DFT results

Calculations on a C atom (in C9H17N2Zr; bonded to H, 2 C and Zr; one of 5 alike) of reacted ZrCp(NMe2)3 (split into C9H17N2Zr (on O) and C2H6N (on Si)) on dehydrated amorphous SiO₂ surface exposing strained silicon atoms and bearing 1.4 free OH groups per square nanometer (adsorbed at a surface density of 0.69 × 10¹⁴ per cm²) with HSE06 ΔSCF on r2SCAN+rVV10 geometries (remark: not checked against measurements; one small patch, and a learned potential made the glass; the surface is metastable, as it has a lower form; other products may be lower) yield a core-level C 1s binding-energy shift (relative to C bonded to H, 2 C and Zr in gaseous ZrCp(NMe2)3) of 0.01 eV.